1. film of V₂AlC on Si (111): DFT-r2SCAN interface energy 0.45 J/m^2
2. Ca5Sb3 on SiGe(001): DFT-r2SCAN interface energy 0.25 J/m^2